Calculations on a surface Si atom (bonded to 3 Si, and to Cl and Mo of the adsorbate; 0.4 Å below the adsorbate-free surface's top heavy atom) beside reacted MoCl5 (split into Cl3Mo (on Si) and 2 × Cl (on Si)) on p(2×2) asymmetric-dimer reconstruction of clean Si(100) (coverage 0.85 per nm²) with r2SCAN+rVV10 (remark: other products may be lower) yield a shortest bond length Si-Si of 2.31 Å, a longest bond length Si-Si of 2.51 Å, a bond length Si-Cl (to the adsorbate) of 2.25 Å and a bond length Si-Mo (to the adsorbate) of 2.51 Å. With r2SCAN+rVV10, we obtain for a surface Si atom (bonded to 2 Si and 4 Ti, and to Si of the adsorbate; 0.1 Å above the adsorbate-free surface's top heavy atom; one of 2 alike) beside reacted SiH3Cl (split into SiH3 (on Si and Ti) and Cl (on Ti)) on clean C54-TiSi2(001) (coverage 0.64 per nm²) (remark: the thin slab distorts; the surface is metastable, as it has a lower form; other products may be lower) a shortest bond length Si-Si of 2.53 Å, a longest bond length Si-Si of 2.55 Å, a shortest bond length Si-Ti of 2.55 Å, a longest bond length Si-Ti of 2.96 Å and a bond length Si-Si (to the adsorbate) of 2.33 Å.